DFT results

Pt$_4$SrGe$_{12}$ (#204), Si substitutional on Ge (SiGe), 1-in-24 replacement by r²SCAN+SOC => density of states within about 0.4 eV of the Fermi level 0.465 states/eV per atom
TiZr$_2$CN$_2$ (#156), Sn substitutional on Zr (SnZr) (next to 3 C and 3 N), 1-in-8 replacement by r2SCAN meta-GGA => density of states within about 0.4 eV of the Fermi level 0.323 states/eV per atom
Hf4BN3 (Pm-3m) by LDA+SOC => density of states within about 0.4 eV of the Fermi level 0.276 states/eV per atom
Ti3Ta4SiC4 (P3m1), Nb substituting for Ta (site 1 of 4), 1 in 16 by r2SCAN meta-GGA => density of states within about 0.4 eV of the Fermi level 0.459 states/eV per atom
Al$_6$Ti$_{12}$C$_5$N (#162) by r²SCAN+rVV10 => density of states within about 0.4 eV of the Fermi level 0.380 states/eV per atom
MoNbV$_2$S$_8$ (#44), Ti substitutional on vanadium (Ti$_{V}$), 1-in-4 replacement by r²SCAN+D3(BJ) => density of states within about 0.4 eV of the Fermi level 0.413 states/eV per atom, spin polarisation near the Fermi level 29.10 %, net spin moment of the cell 3.143 μB, largest spin moment on one atom 1.066 μB
Al$_4$Ir$_5$Ta (#123) by r2SCAN meta-GGA => density of states within about 0.4 eV of the Fermi level 0.192 states/eV per atom
Hf$_2$S (#194), In substitutional on Hf (InHf), 1-in-16 replacement by TM => density of states within about 0.4 eV of the Fermi level 0.389 states/eV per atom